| compound | symmetry | case | theory | substitution energy [eV] |
|---|---|---|---|---|
| orthorhombic ordered Ga₀.₇₅Al₀.₂₅As | Pmm2 | Ge incorporated on the Ga sublattice (site 2 of 2), 1 in 12 | PET-MAD-S 1.6 (machine-learned potential) | 1.0 |